formula  symmetry  system  functional  remark  result
Mo3S3SeTe2  Cm  -  vdW-DF3-opt1  -  hole conductivity effective mass (directional harmonic mean) 1.088 m0
orthorhombic Cs2MgSn  Cmcm  -  BEEF-vdW  doubtful  hole conductivity effective mass (directional harmonic mean) 0.994 m0
rhombohedral Ag6AsPO6  R3  -  r2SCAN+D4  -  hole conductivity effective mass (directional harmonic mean) 0.832 m0; energy of mixing ΔE_mix (reference states: Ag3AsO3 and Ag3PO3, both in space group R3c) 7.188 meV/atom
monoclinic WMoSSe3  P2/m  -  r2SCAN+D3(BJ)  -  hole conductivity effective mass (directional harmonic mean) 0.891 m0
In4Al2AsSb5  C2  -  r2SCAN meta-GGA  -  hole conductivity effective mass (directional harmonic mean) 0.095 m0
monoclinic AlGa2S3  Cm  -  r2SCAN+D3(BJ)  -  hole conductivity effective mass (directional harmonic mean) 0.997 m0; energy of mixing ΔE_mix (reference states: GaS and AlS, both in space group C2/m) -12.57 meV/atom
monoclinic AlB3N2P2  Cm  -  rev-vdW-DF2  doubtful  hole conductivity effective mass (directional harmonic mean) 0.635 m0
monoclinic Sc6InGaN8  C2  -  DFT (PBEsol)  -  hole conductivity effective mass (directional harmonic mean) 0.524 m0; energy of mixing ΔE_mix (reference states: Sc3InN4 and Sc3GaN4, both in space group C2/c) 7.091 meV/atom
tetragonal Tl2MnCl2Br4  I4/mmm  -  DFT (PBEsol)  doubtful  hole conductivity effective mass (directional harmonic mean) 0.946 m0
rhombohedral SiSb2Te4  R-3m  free-standing 2D crystal, 2 monolayers  r2SCAN+rVV10  -  hole conductivity effective mass (directional harmonic mean) 0.151 m0
monoclinic Sn5S2Se8  C2/m  free-standing 2D crystal, number of layers: 1  r2SCAN+D3(BJ)  -  hole conductivity effective mass (directional harmonic mean) 0.404 m0
cubic BeHg3S4  P-43m  -  DFT (PBEsol)  -  hole conductivity effective mass (directional harmonic mean) 0.870 m0; Voigt–Reuss–Hill shear modulus 22.96 GPa; Young's modulus (Voigt–Reuss–Hill average) 61.91 GPa; elastic modulus C11 86.47 GPa; elastic modulus C12 58.86 GPa; elastic modulus C44 32.27 GPa